First-principles data

formula	space group	method	result
Cu2MgSiSe4	I-42m, tetragonal	MACE-MPA-0 (machine-learned potential)	C44 28.08 GPa; polycrystalline Poisson's ratio ν (Hill average) 0.346; aggregate compressional wave velocity VP 4.378 km/s; isotropic aggregate VS 2.126 km/s; Debye temperature ΘD from the average sound velocity 251.7 K
VZn2AcN4	I-42m, tetragonal	MACE-MPA-0+D3(BJ) (machine-learned potential)	C44 57.95 GPa; polycrystalline Poisson's ratio ν (Hill average) 0.326; aggregate compressional wave velocity VP 5.377 km/s; isotropic aggregate VS 2.732 km/s; Debye temperature ΘD from the average sound velocity 388.5 K
NbHf2C2N	I4mm, tetragonal	PET-OMAD-S (machine-learned potential)	C44 127.6 GPa; polycrystalline Poisson's ratio ν (Hill average) 0.231; aggregate compressional wave velocity VP 6.338 km/s; isotropic aggregate VS 3.749 km/s; Debye temperature ΘD from the average sound velocity 547.0 K
AlInCd3S6	R3m, rhombohedral	rVV10	C44 12.37 GPa; polycrystalline Poisson's ratio ν (Hill average) 0.398
AgMgRbTe2	I-4m2, tetragonal	PET-OMat-S (machine-learned potential)	C44 5.22 GPa; polycrystalline Poisson's ratio ν (Hill average) 0.313; aggregate compressional wave velocity VP 2.506 km/s; isotropic aggregate VS 1.306 km/s; Debye temperature ΘD from the average sound velocity 135.6 K
AlIn5Sb6	R3, rhombohedral	PBEsol	C44 17.46 GPa; polycrystalline Poisson's ratio ν (Hill average) 0.291; empirically estimated Vickers hardness 3.224 GPa; aggregate compressional wave velocity VP 3.633 km/s; isotropic aggregate VS 1.974 km/s; Debye temperature ΘD from the average sound velocity 203.1 K
Sn3Ag	P4/mmm, tetragonal	PET-OMat-S (machine-learned potential)	C44 8.78 GPa; polycrystalline Poisson's ratio ν (Hill average) 0.397; aggregate compressional wave velocity VP 3.019 km/s; isotropic aggregate VS 1.248 km/s; Debye temperature ΘD from the average sound velocity 143.6 K
AuAgY2Te	P-6m2, hexagonal	MACE-MPA-0 (machine-learned potential)	C44 18.41 GPa; polycrystalline Poisson's ratio ν (Hill average) 0.348; aggregate compressional wave velocity VP 3.507 km/s; isotropic aggregate VS 1.693 km/s; Debye temperature ΘD from the average sound velocity 188.9 K